According to vdW-DF, Pt2S2Se4Ti (space group P3m1) (keeping the ZrPt2S2Se4 lattice) has a density of states within about 0.2 eV of the Fermi level of 0.234 states/eV per atom.
At the GGA-PBEsol level, Co4Fe2MnPt2 (space group P3m1) shows a density of states within about 0.2 eV of the Fermi level of 1.291 states/eV per atom, a spin polarisation near the Fermi level of -35.99 % and a largest spin moment on one atom of 2.731 μB.
According to OFR2, NbSn (space group I4/mmm) (under uniaxial strain of +1.6% in the [001] direction, other dimensions fixed) has a density of states within about 0.2 eV of the Fermi level of 0.742 states/eV per atom and a mean Fermi velocity of 3.455 10⁵ m/s.
According to r²SCAN, As2Ba2Os (space group I4/mmm) has a density of states within about 0.2 eV of the Fermi level of 0.457 states/eV per atom, a spin polarisation near the Fermi level of -37.88 % and a largest spin moment on one atom of 0.425 μB.
At the r²SCAN level, Hf4TiW (space group Amm2) shows a density of states within about 0.2 eV of the Fermi level of 1.089 states/eV per atom.
Experiment gives Fe0.5Co0.5 (alloy) an ordered moment of 2.9 μB (for Fe, neutron diffraction). According to GGA-PBEsol, CoFe (space group Pnma) has a density of states within about 0.2 eV of the Fermi level of 1.117 states/eV per atom, a spin polarisation near the Fermi level of -43.49 % and a largest spin moment on one atom of 2.576 μB.
At the r²SCAN level, NiW8 (space group I4/mmm) shows a density of states within about 0.2 eV of the Fermi level of 0.676 states/eV per atom.
At the r²SCAN level, AuBi2Cu2Ni3 (space group Amm2) (keeping the Ni3AuCu2Sn2 lattice) shows a density of states within about 0.2 eV of the Fermi level of 0.496 states/eV per atom.
At the r2SCAN+rVV10 level, NiSbSe4 (space group C2/m) (under 2 GPa pressure) shows a density of states within about 0.2 eV of the Fermi level of 0.611 states/eV per atom.
At the HSE level, Ag5Au2 (space group I4/mmm) ((100) biaxial strain, ε = +1%) (remark: doubtful: the k-mesh, or the interpolation on it, may be too coarse) shows a density of states within about 0.2 eV of the Fermi level of 0.193 states/eV per atom.
At the r²SCAN level, Fe4MnTi (space group F-43m) ([001]–[110] shear strain: +3.38%) (remark: doubtful) shows a density of states within about 0.2 eV of the Fermi level of 0.419 states/eV per atom, a spin polarisation near the Fermi level of 37.30 % and a largest spin moment on one atom of 3.598 μB.
At the r2SCAN+SOC level, PbPd2Sc2 (space group P4/mbm) ((110) biaxial strain, ε = -1.5%) (remark: doubtful) shows a density of states within about 0.2 eV of the Fermi level of 0.438 states/eV per atom.
According to r2SCAN+SOC, ordered Hf0.5Ti1.5N (space group P4mm) (+0.75% [001] uniaxial strain) has a density of states within about 0.2 eV of the Fermi level of 0.454 states/eV per atom, an energy relative to the unstrained cell of 0.541 meV/atom and a uniaxial stress, positive in tension of 1.649 GPa.
At the AM05 level, Ge5NbSiTi2 (space group C2) (under 8 GPa pressure) shows a density of states within about 0.2 eV of the Fermi level of 0.317 states/eV per atom.
At the r²SCAN level, Ge2LaPt2Zr (space group P-3m1) (keeping the LaZrNi2Ge2 lattice) shows a density of states within about 0.2 eV of the Fermi level of 0.424 states/eV per atom.
According to HSEsol, V5InC2 (space group Immm) (on the lattice of V5AlC2) has a density of states within about 0.2 eV of the Fermi level of 0.312 states/eV per atom.
According to PBEsol+SOC, FeCoNi2 (space group I4/mmm) has a density of states within about 0.2 eV of the Fermi level of 0.691 states/eV per atom, a largest spin moment on one atom of 2.698 μB and a largest orbital moment on one atom, in size of 0.076 μB.
According to r²SCAN, LaSe2 (space group P4/nmm) has a density of states within about 0.2 eV of the Fermi level of 0.155 states/eV per atom.
According to DFT-LDA, NbW7 (space group P4/mmm) (under 12 GPa pressure) has a density of states within about 0.2 eV of the Fermi level of 0.379 states/eV per atom.
At the GGA-PBEsol level, MnNi4Pd3 (space group I4/mmm) shows a density of states within about 0.2 eV of the Fermi level of 1.258 states/eV per atom, a spin polarisation near the Fermi level of -37.22 %, a shear modulus (Hill average) of 87.73 GPa, a Young's modulus (Hill average) of 229.3 GPa, an elastic constant C11 of 272.5 GPa and an elastic constant C12 of 158.3 GPa.
According to DFT-LDA, AlCoNbRu (space group Pmmm) has a density of states within about 0.2 eV of the Fermi level of 0.869 states/eV per atom, a mean Fermi velocity of 2.808 10⁵ m/s, a spin polarisation near the Fermi level of 16.66 %, a shear modulus (Hill average) of 81.42 GPa, a Young's modulus (Hill average) of 219.0 GPa and a largest spin moment on one atom of 0.293 μB.
At the PBEsol+SOC level, Co3Si (space group Fm-3m) (keeping the Ru3Si lattice) shows a density of states within about 0.2 eV of the Fermi level of 1.354 states/eV per atom, a largest spin moment on one atom of 1.759 μB and a largest orbital moment on one atom, in size of 0.156 μB.
According to r²SCAN, GeBi2Se2Te2 (space group R-3m) has a density of states within about 0.2 eV of the Fermi level of 0.398 states/eV per atom.
According to GGA-PBEsol, iron monosilicide (FeSi) (space group P2_1/c) has a density of states within about 0.2 eV of the Fermi level of 0.899 states/eV per atom, a spin polarisation near the Fermi level of -22.05 % and a largest spin moment on one atom of 0.802 μB.